Simulation summary

DFT (PBE) predicts that BiCrS$_{3}$ in Cmcm has a ΔH$_{f}$ of -0.5 eV/atom.